First-principles data

| crystal | space group | case | functional | average displacement of first-nearest-neighbor atoms away from the defect site [Å] | maximum host-atom displacement [Å] |
|---|---|---|---|---|---|
| Mg3Y2Si3N8 | Pm | neutral N vacancy (site 4 of 6), 32-atom cell | r²SCAN | 0.059 | 0.185 |
| Hg$_{3}$Se$_{2}$Te | Pmm2 | point defect V$_{Se}^{0}$ (site 1 of 3), 24-atom simulation cell | r²SCAN | -0.167 | 0.894 |